DFT results

strontium calcium vanadium fluoride SrCaVF6 [P-31c, No. 163], at a temperature of 300 K
functional: r²SCAN+U
median heat-carrier MFP: 19 nm
κ-weighted median phonon speed: 2.5 km/s
τ_median of heat-conducting phonons: 6.7 ps

calcium magnesium fluoride CaMg2F6 [C2/m, No. 12], at a temperature of 600 K
functional: DFT (r2SCAN)
median heat-carrier MFP: 5.5 nm
κ-weighted median phonon speed: 3.0 km/s
τ_median of heat-conducting phonons: 1.6 ps

InPSe3S [P1, No. 1], at a temperature of 600 K
functional: r²SCAN+rVV10
median heat-carrier MFP: 20 nm
κ-weighted median phonon speed: 1.8 km/s
τ_median of heat-conducting phonons: 10 ps

La3SbN2 [Pmmn, No. 59], at a temperature of 300 K
functional: DFT (r2SCAN)
median heat-carrier MFP: 13 nm
κ-weighted median phonon speed: 1.7 km/s
τ_median of heat-conducting phonons: 8.2 ps